DFT results

We ran HSE06+SOC on holes in BaP4Te2 (space group Pnma) and found that its Seebeck coefficient at 900 K (doping 1e+18 per cm³) is 692 μV/K, its Seebeck coefficient at 900 K (doping 1e+19 per cm³) is 494 μV/K, its Seebeck coefficient at 900 K (doping 1e+20 per cm³) is 296 μV/K and its Seebeck coefficient at 900 K (doping 1e+21 per cm³) is 103 μV/K.
We ran r2SCAN+SOC on electrons in the conduction band of calcium gluconate (C12H22CaO14) (space group No. 5) (remark: The electrons are so heavy that they may hop rather than move in bands, which the calculation assumes) and found that its Seebeck coefficient at 900 K (doping 1e+18 per cm³) is -756 μV/K, its Seebeck coefficient at 900 K (doping 1e+19 per cm³) is -558 μV/K, its Seebeck coefficient at 900 K (doping 1e+20 per cm³) is -359 μV/K and its Seebeck coefficient at 900 K (doping 1e+21 per cm³) is -156 μV/K.
We ran HSE06+SOC on hole transport in La4NiO8 (space group No. 65) and found that its Seebeck coefficient at 900 K (doping 1e+18 per cm³) is 827 μV/K, its Seebeck coefficient at 900 K (doping 1e+19 per cm³) is 628 μV/K, its Seebeck coefficient at 900 K (doping 1e+20 per cm³) is 430 μV/K and its Seebeck coefficient at 900 K (doping 1e+21 per cm³) is 235 μV/K.
When hole transport in Ba5Sn3 (space group No. 140) is calculated with HSE06+SOC, the Seebeck coefficient at 900 K (doping 1e+18 per cm³) is 28 μV/K, the Seebeck coefficient at 900 K (doping 1e+19 per cm³) is 30 μV/K, the Seebeck coefficient at 900 K (doping 1e+20 per cm³) is 45 μV/K and the Seebeck coefficient at 900 K (doping 1e+21 per cm³) is 35 μV/K.